DFT-PBEsol predicts that a (100) film of Pd2V (thickness of about 12 Å, with substitution of the outermost Pd by Ni) has an average nearest-neighbor distance ⟨d_NN⟩ of 2.506 angstrom, a distance between the outermost atomic planes of 10.30 angstrom and a distance from a substituent to the closest unsubstituted atom of the slab of 2.456 angstrom. hybrid DFT (HSE06) predicts that a neutral In-on-Ga antisite in Cu2In3Ga in P-4m2 (24-atom cell) has a DOS within ~0.4 eV of E_F of 0.266 states/eV per atom. DFT (r2SCAN) gives the (110) facet of CrB-type YGe in Cmcm (15.8 Å thick layer) a DOS within ~0.2 eV of E_F of 0.587 states/eV per atom. rev-vdW-DF2 predicts that the (001) facet of AlTa2 in I41/amd (12.9 Å thick layer) has a DOS within ~0.2 eV of E_F of 0.641 states/eV per atom. DFT-PBEsol gives ordered Mg0.25Cd0.75Se0.5Te0.5 in Cm an average electron effective mass of 0.08 m₀. hybrid DFT (HSE06) predicts that ordered Sn0.0625Si0.4375Ge0.5 in Amm2 has a calculated largest gap near E_F of 1.040 eV and a calculated occupied-unoccupied gap of 1.040 eV. GW (G0W0 from r2SCAN) gives ZrTaN3 in Pnma a calculated largest gap near E_F of 0.286 eV and a calculated occupied-unoccupied gap of 0.286 eV. hybrid DFT (HSE06) predicts that Co4WNb in P-3m1 has a DOS within ~0.4 eV of E_F of 0.829 states/eV per atom.